DFT results

formula  space group  case  theory  remark  result
Zr3W3N4  C2  (100) surface, 7.8 Å film  HSE06  doubtful: it includes the strain energy of another functional's geometry  surface energy γ 2.07 J/m^2
Al8 Co1 Cu5 Ni2  Amm2, No. 38  -  PBEsol  -  volume 12.3 Å3/atom
(010)-oriented O4 Ti1 V1 surface  P2₁/m, No. 11  5.5 Å thin film  r2SCAN  -  largest atomic spin magnetic moment 0.866 μB
Ca2Ta2O7  C2/m  (110) surface, 10.9 Å film  HSE12+SOC  -  ionisation energy 7.91 eV
(010)-oriented Ni3 Rh1 Si2 surface  Pmc2₁, No. 26  13.8 Å thin film  LDA  doubtful: it includes the strain energy of another functional's geometry  surface energy γ 2.74 J/m^2
P1 Rh1 Zr1  Pnma, No. 62  iron at the rhodium position (Fe_Rh), site fraction 1/8  r2SCAN  -  N(E) within ~0.4 eV of EF 0.351 states/eV per atom
C2 Ti3 V1  P6₃/mmc, No. 194  -  r²SCAN+rVV10  doubtful: the cell's symmetry or starting geometry may have kept it from a lower structure  N(E) within ~0.4 eV of EF 0.688 states/eV per atom
As2 Mg1 O6  P3̄1m, No. 162  -  LDA  -  calculated VBM–CBM gap 3.17 eV